monoclinic Ca$_2$Li$_3$O$_6$Os (C2/m) / hybrid DFT (HSE06) / computed band gap 3.0 eV
K(NH3)OH (C2/m) / hybrid DFT (HSE06) / computed band gap 5.7 eV